Calculated properties

Compound, Space group, Case, Functional, Remark, Result
Pt, Fm3̄m, "cleavage on the (100) plane, bulk interplanar distance at the cut d = 1.97 Å", r2SCAN meta-GGA, "not checked against measurements; a lower, probably false magnetic state was set aside", relaxed work of separation W_sep in the 1×1 surface cell (both surfaces combined) 4.16 J/m²; ideal work of separation W_sep to create two unrelaxed surfaces 4.21 J/m²; critical cleavage stress σc for rigid separation 30.0 GPa; critical opening δc at peak cohesive stress 0.54 Å; unrelaxed work of separation per bond broken 0.51 eV
reaction Ga(SiH₃)(g) + e⁻ → Ga⁺(g) + SiH₃(g) + 2e⁻, -, -, CCSD(T)//ωB97X-D3(BJ), not checked against measurements, thermodynamic threshold energy at 0 K 8.22 eV
"bare, unpassivated amorphous InGaZnO₄", -, "Cl atom (in Cl3Si; bonded to Si; one of 2 alike) of reacted SiCl4 (split into Cl3Si (on O and Zn) and Cl (on Ga)), areal coverage of 0.86 per square nanometer", r2SCAN ΔSCF on r2SCAN+rVV10 geometries, "its lab check passed, but had no case like this; one small patch, and a learned potential made the glass; other products may be lower", "Cl 2p3/2 core-level binding energy (CLBE, from the surface's pre-adsorption vacuum level, aligned to one measured peak) 205.89 eV"
amorphous SiO₂ surface bearing 4.1 OH groups per nm², -, "tetrakis(dimethylamido)zirconium adsorbed on a full inhibitor layer of bis(dimethylamino)dimethylsilane (bound by SiMe2(NMe2)2 + H* → SiC4H12N* + C2H7N; 2.1 per nm²), less one molecule per cell,, surface cell area 1.45 nm²", ωB97M-V//r2SCAN+rVV10, not checked against measurements; one patch of a glass that a learned potential made; the reference layer relaxed to a lower form; the slab has a lower form, "energy of molecular adsorption, with negative values meaning bound -0.90 eV"
H diffusion toward the bulk at the Ir(111) surface, -, "H areal density 1.7 nm⁻², initial state: most stable surface site, final state: most stable subsurface site no deeper than 2.15 Å", BEEF-vdW on rescaled rev-vdW-DF2 geometries, -, "Ea (overall, without ZPE) 1.63 eV"
amorphous In-Zn-O with In:Zn = 1:1, -, "O atom (bonded to 1 In and 3 Zn; 3.34 Å from the defect) at an O vacancy (charge 0; the missing O was bonded to 1 In and 3 Zn; nearest metals Zn at 1.4 Å, Zn at 1.8 Å, Zn at 1.9 Å, In at 2.3 Å and Zn at 3.0 Å)", LAK on r2SCAN geometries, such values missed their lab check; a learned potential made the glass, ¹⁷O C_Q 2.08 MHz
polar orthorhombic (Pca21) ZrO2 with Ca on 3.12% of the cation sites and Nb on 6.25% of the cation sites, -, "stress-free, one quasi-random Zr29Nb2CaO64 cell, single domain, axis 1 the long one and 3 along the polarization as counted from fluorite", DFT (PBEsol), not checked against measurements, piezoelectric tensor component e33 -1.52 C/m2; piezoelectric tensor component e31 -1.73 C/m2; piezoelectric tensor component e32 -1.82 C/m2; piezoelectric tensor component e15 -0.26 C/m2; piezoelectric tensor component e24 0.83 C/m2
MgO, Fm-3m, "Al on Mg's site next to interstitial H, in its lowest form at each charge", HSE06 hybrid DFT, the pair may not be bound; not checked against measurements, "CTL (+2/0) referenced to the valence band edge, cell volume changed hydrostatically by -1.5% 4.364 eV; CTL (+2/0) referenced to the valence band edge, cell volume changed hydrostatically by +1.5% 4.300 eV; charge transition level ε(+2/0) relative to the VBM at -2% biaxial strain in the (001) plane, most favorable defect orientation 4.253 eV; charge transition level ε(+2/0) relative to the VBM at +2% biaxial strain in the (001) plane, most favorable defect orientation 4.202 eV; (+2/0) charge transition level above the VBM at -1% strain under uniaxial stress along [110], most favorable defect orientation 4.305 eV; (+2/0) charge transition level above the VBM at +1% strain under uniaxial stress along [110], most favorable defect orientation 4.267 eV"